Computed values

When ordered LaSn₀.₅Ge₀.₅ (space group Pm) is calculated with rVV10 (remark: doubtful: it includes the strain energy of another functional's geometry), the mixing energy relative to LaSn and LaGe in the Cmcm structure is 17.29 meV per atom.